Computed values

According to r2SCAN+rVV10, the reaction CoCp2 → C10H9Co* + H* (by C-H scission; CoCp2 = bis(cyclopentadienyl)cobalt) at a full inhibitor layer of acetylacetone (enol) (bound by Hacac → C5H7O2* + ½ H2; 2.5 per nm²) on bare ruthenium(0001) (1.57 nm² cell) (remark: an unconfirmed saddle; the inhibitors move aside, over an unknown barrier) has a Bader atomic charge of the C atom taking part in the reaction, at the transition state of -0.29 e and a Bader atomic charge of the H atom taking part in the reaction, at the transition state of -0.02 e.